According to r2SCAN, Al2GaN3 (P4/nmm) (at p = 10 GPa) has a dilatation ΔV/V of -3.441 %. At the rVV10 level, HgP2 (P63/mmc) (at p = 4 GPa) shows a dilatation ΔV/V of -11.70 %. At the PBEsol level, AsB4P2Sb (R3m) (at p = 12 GPa) shows a dilatation ΔV/V of -7.106 %. At the r2SCAN level, Al3La2Pt (R-3m) (at p = 0.5 GPa) shows a dilatation ΔV/V of -0.555 %. According to r2SCAN, AlAs2Ga2P (I-4m2) (at p = 0.5 GPa) has a dilatation ΔV/V of -0.625 %. At the r2SCAN level, AlN2Sc (P3m1) (at p = 2.5 GPa) shows a dilatation ΔV/V of -1.429 %. According to r2SCAN, Cs5CuO2Te (P4/mmm) (at p = 1.5 GPa) has a dilatation ΔV/V of -6.315 %. At the r2SCAN level, CsFH2Sr (P4/mmm) (at p = 1.5 GPa) shows a dilatation ΔV/V of -5.171 %. At the PBEsol level, KLaO2 (R-3m) (at p = 7.5 GPa) shows a dilatation ΔV/V of -8.633 %. At the r²SCAN+rVV10 level, Se8Te3W (R-3m) (at p = 3 GPa) shows a dilatation ΔV/V of -7.618 %. At the r2SCAN level, CuPt-ordered InAlP2 (R3m) (at 1 GPa) shows a dilatation ΔV/V of -1.236 %. At the r2SCAN level, C2GeSi (P-4m2) (at p = 8 GPa) shows a dilatation ΔV/V of -3.494 %. At the HSE06+D3 level, HfSSe3Sn (P3m1) (at p = 4 GPa) shows a dilatation ΔV/V of -10.74 %. According to r²SCAN+D3(BJ), TiSTe (P-6m2) (at 1.5 GPa) has a dilatation ΔV/V of -3.842 %. According to r2SCAN, AlN (R3m) (at 2.5 GPa) has a dilatation ΔV/V of -1.142 %. According to HSE06, Cd2HgMgTe4 (P-42m) (at p = 3 GPa) has a dilatation ΔV/V of -6.391 %. According to r2SCAN, wakefieldite (yttrium orthovanadate) (at p = 3 GPa) has a dilatation ΔV/V of -2.027 %. According to r2SCAN, Au2CuSbSe4 (I-42m) (at p = 1.5 GPa) has a dilatation ΔV/V of -2.239 %. According to r²SCAN+D3(BJ), NbWSSe3 (P3m1) (at 4 GPa) has a dilatation ΔV/V of -6.538 %. According to r2SCAN, GaIn4As3P2 (R3m) (at 3 GPa) has a dilatation ΔV/V of -4.212 %. At the r2SCAN level, lithium peroxide (LiO) (P42/mnm) (at p = 3 GPa) shows a dilatation ΔV/V of -5.524 %. According to r2SCAN, In6Ir (P4/mmm) (at p = 4 GPa) has a dilatation ΔV/V of -5.603 %. At the r2SCAN level, wurtzite BeO (P63mc) (at 6 GPa) shows a dilatation ΔV/V of -2.554 %. At the r2SCAN level, GaInN2 (R-3m) (at p = 6 GPa) shows a dilatation ΔV/V of -2.648 %.